Calculated properties

We ran r²SCAN on monoclinic Li8La4TiNb7O28 [Pm, No. 6] and found that its energy of formation is -3.0 eV/atom.